Simulation summary

We ran r²SCAN on TiRh3 (space group Pm-3m) (+2.4% biaxial strain in the (110) plane) and found that its mean Fermi velocity is 3.994 10⁵ m/s, its energy relative to the unstrained cell is 23.34 meV/atom and its mean in-plane stress, positive in tension is 11.15 GPa.

We ran HSE06 on Al8Sn (space group I4/mmm) and found that its density of states within about 0.2 eV of the Fermi level is 0.361 states/eV per atom.

We ran MVS on LaIrFeB2 (space group I-4m2) and found that its density of states within about 0.2 eV of the Fermi level is 0.387 states/eV per atom.

When phosphorus(III) fluoride (space group Ama2) (under biaxial strain of +1.5% in the (100) plane, other dimensions fixed) is calculated with r2SCAN+D4, the mean electron effective mass is 1.89 m_e.